DFT results

| Compound | Space group | Theory | Result |
|---|---|---|---|
| trigonal NiPdBi$_{2}$ | P$\bar{3}$m1, no. 164 | r²SCAN | interband ε2 (3 eV) 13; interband ε2 (5 eV) 5.3 |
| Y2Pd4AlSn | P-3m1 | r²SCAN | interband ε2 (0.5 eV) 76; interband ε2 (0.75 eV) 21; interband ε2 (1 eV) 16; interband ε2 (1.25 eV) 16; interband ε2 (1.5 eV) 13; interband ε2 (2 eV) 5.8 |
| rhombohedral Mg$_{2}$Au$_{4}$ZnAl | R$\bar{3}$m, no. 166 | r²SCAN | interband ε2 (3 eV) 4.4; interband ε2 (5 eV) 3.1 |
| monoclinic Ag$_{4}$Te$_{2}$S | C2/m, no. 12 | r²SCAN | interband ε2 (0.5 eV) 11; interband ε2 (0.75 eV) 5.1; interband ε2 (1 eV) 5.9; interband ε2 (1.25 eV) 7.5; interband ε2 (1.5 eV) 11; interband ε2 (2 eV) 11 |